Simulation summary

[rSCAN] Li₄ZnN₂ [R3̄m]: electron band mass = 0.64 m_e
[HISS] Mg₂ZnS₂Se [Cmc2₁]: electron band mass = 0.23 m_e
[GGA-PBEsol] Mg3Hf2TiN6 [C2/m] (remark: doubtful): electron band mass = 0.40 m_e
[GGA-PBEsol] SnGe₂SiSeS₇ [P1]: electron band mass = 0.65 m_e
[DFT-LDA] CaSb₂F₁₂ [P1̄]: electron band mass = 0.86 m_e
[HLE16] Ca₃Sn₂PbHg₃O₆Cl₆ [Cm]: electron band mass = 1.15 m_e
[r2SCAN meta-GGA] LiBa₃SrBi₃O₁₂ [R3̄m]: electron band mass = 0.32 m_e
[GGA-PBEsol] Ir₂Sb₂TeS [P2₁] (remark: doubtful): electron band mass = 0.66 m_e
[r2SCAN+D3(BJ)] Hf2SSe3 [P2/m]: electron band mass = 0.49 m_e
[GGA-PBEsol] K₃Na₃Cd₃SnPb₂S₁₂ [C2] (remark: doubtful: it relaxed to a cell whose proportions differ from the given one's by over 8%): electron band mass = 0.36 m_e
[r2SCAN+D3(BJ)] La₂PbI₂ [P3̄m1]: electron band mass = 0.35 m_e
[GGA-PBEsol] Al₃Ga₅C₆ [Pm] (remark: doubtful: it relaxed to a cell whose proportions differ from the given one's by over 8%): electron band mass = 0.24 m_e